First-principles data

UAsSb [#129] was studied in DFT (LDA), where its DOS within ~0.4 eV of EF equals 2.049 states/eV per atom and its highest spin magnetic moment among all atomic sites equals 1.571 Bohr magnetons.

Within hybrid DFT (HSE06), a neutral oxygen vacancy (V_{O}) (site 2 of 6) in Sc3ZrO6 [#11] (periodic cell with 40 atoms) (remark: doubtful: the k-points may have missed a band edge, or a crossing of bands) is found to have a DOS within ~0.4 eV of EF of 0.053 states/eV per atom.

Within r2SCAN+SOC, cobalt incorporated on the copper sublattice (Co_{Cu}) in La3Cu [#62] (Co doping level: 25%) is found to have a DOS within ~0.4 eV of EF of 1.145 states/eV per atom.

A neutral Zn-on-Hf antisite (18-fold site) in Hf3Cu2Zn9 [C2/m] (28-atom cell) was studied in DFT-PBEsol, where its DOS within ~0.4 eV of EF equals 0.420 states/eV per atom.

WC-type MoN was studied in MS-B86bl, where its DOS within ~0.4 eV of EF equals 0.551 states/eV per atom.

A neutral scandium-on-lanthanum antisite (Sc_{La}) in LaScAl2 [#225] (periodic cell with 64 atoms) was studied in DFT-PBEsol, where its DOS within ~0.4 eV of EF equals 0.526 states/eV per atom.

Within DFT-PBEsol, PtNi5Ga2 [#139] is found to have a DOS within ~0.4 eV of EF of 0.973 states/eV per atom, a spin polarization near the Fermi level of -26.80 % and a highest spin magnetic moment among all atomic sites of 0.336 Bohr magnetons.

A neutral copper vacancy (V_{Cu}) (next to 9 Cu, 2 La and 1 Ni) in LaNiCu11 [#2] (periodic cell with 26 atoms) was studied in DFT (r2SCAN), where its DOS within ~0.4 eV of EF equals 0.381 states/eV per atom.

Within r2SCAN+SOC, lutetium incorporated on the zirconium sublattice (Lu_{Zr}) (site 1 of 4) in Zr5Te6 [#164] (sublattice concentration 1/15) is found to have a DOS within ~0.4 eV of EF of 0.594 states/eV per atom.

Within HSE12s, Ti5Cu3Al2 [#156] is found to have a DOS within ~0.4 eV of EF of 0.560 states/eV per atom.

PtCu2Ni4 [#2] was studied in r2SCAN+rVV10, where its DOS within ~0.4 eV of EF equals 0.974 states/eV per atom, its spin polarization near the Fermi level equals -64.82 % and its highest spin magnetic moment among all atomic sites equals 0.706 Bohr magnetons.

C15 TaV2 [#227] was studied in vdW-DF-cx, where its DOS within ~0.4 eV of EF equals 1.361 states/eV per atom.